DFT results

Compound	System	Theory	Remark	Result
methyl-terminated amorphous SiO₂ with residual OH (2.8 Si-CH₃ and 1.4 OH per nm²), a model of SiOCH	reaction O-H* + SiH3(nBu) → O-SiH2(nBu)* + H2 (SiH3(nBu) = butylsilane), 1.45 nm² cell	ωB97M-V//r²SCAN+rVV10	r2SCAN+rVV10 missed its lab check on barriers; one patch of a glass that a learned potential made; the slab may have a lower form	activation energy from the adsorbed state 1.73 eV; apparent barrier (transition state vs. separated reactants) 1.04 eV
(111) surface of silicon with every outermost atom terminated by a single fluorine atom	etch step (*Si)3SiF + MeOH(g) → (*Si)3Si(OCH3) + HF(g) (MeOH replacing F), 1.15 nm² cell	r²SCAN+rVV10	this method missed its lab check on barriers	activation barrier relative to the adsorbed reactants 0.85 eV; E(TS) − E(separated reactants) 0.46 eV; transition-state energy relative to the adsorbed products 0.64 eV; largest forward energy span between any two states of the reaction profile, including desorption 0.85 eV